Calculated properties

Crystal & Space group & Case & Method & Result \\
\hline
G-phase Ti6Ni7Al16 & - & - & v2-sregTM & density of states within about 0.4 eV of the Fermi energy 0.416 states/eV per atom \\
SrY2F8 & P4/mmm & S replacing F, 1 in 24 & SevenNet-l3i5+D3(BJ) (machine-learned potential) & substitutional energy 5.75 eV \\